1. Mg3ZrZn4 [P4/mmm, No. 123]: r2SCAN shear modulus 46.0 GPa, Young's modulus 114 GPa, Poisson ratio 0.24, density 5.09 g/cm³, hydrostatic bulk modulus 71.6 GPa, universal anisotropy index 0.92